Computed values

crystal & symmetry & system & lab value & method & remark & result \\
\hline
NbMoCo4 & F-43m & Ta substituting for Nb, 1 in 4 & - & DFT-PBE & - & density of electronic states g(E) within roughly 0.4 eV on either side of the Fermi level 1.645 states/eV per atom \\
monoclinic Sb4SSe2Te3 & Cm, No. 8 & freestanding sheet, 2 layers & - & r2SCAN+D3(BJ) & doubtful & ionization potential 5.2 eV \\
rhombohedral bismuth phosphide & R3m, No. 160 & - & - & PW91 & doubtful: it includes the strain energy of another functional's geometry & formation enthalpy 0.1 eV/atom \\
tetragonal HfTi2N3 & I4/mmm, No. 139 & (1 1 0) face, 8.7 Å film & - & vdW-DF-cx & - & E_vac − E_F 2.7 eV \\
monoclinic Pt2Li3AgH4 & C2, No. 5 & - & - & PET-OMat-S (machine-learned potential) & doubtful & elastic-constant Debye temperature T_D 239.8 K \\
rhombohedral IrCo3GeSi3 & R3, No. 146 & Cu on the Ir site, 1 in 4 & - & SevenNet-l3i5 (machine-learned potential) & - & substitution energy 1.3 eV \\
SnO & Pmn21 & sheet, 4 layers & - & rev-vdW-DF2 & - & average distance from each atom to its closest neighbor 2.149 angstrom; vertical distance between the top and bottom atoms 20.39 angstrom; avg. interlayer spacing 5.901 angstrom \\
tetragonal CoNiSi4 & P4/mmm, No. 123 & (1 0 1) face, 6.2 Å film & - & DFT-PBEsol & - & E_vac − E_F 5.0 eV \\
rhombohedral NiClI & R3m, No. 160 & freestanding sheet, 1 layer & - & rev-vdW-DF2 & - & largest local magnetic moment (spin contribution) 1.303 μB \\
rock-salt lead sulfide & - & (0 0 1) face, 14.7 Å film & PbS (Fm-3m): electron affinity = 4.6 eV (300 K) & HSE06@PBE & - & EA 3.4 eV \\
rhombohedral Mg4TeSe3 & R3m, No. 160 & (11-20) face, 4.3 Å film & - & DFT-HSE06 & - & computed bandgap energy 3.7 eV \\
monoclinic HZO & P21/m, No. 11 & (0 1 0) face, 7.1 Å film & - & DFT-PBEsol & - & γ_surf 1.1 J/m² \\